Simulation summary

Task: estimate the RPBE result for Pd impurity at the bcc-Mo Σ13(431)[1̄11] STGB (1.01 nm² per solute atom) (remark: only its sign in r2SCAN was checked against measurements).
Answer: Rice-Wang change in the work of separation per solute atom (negative if embrittling) (solute left where the cleavage finds it) -0.91 eV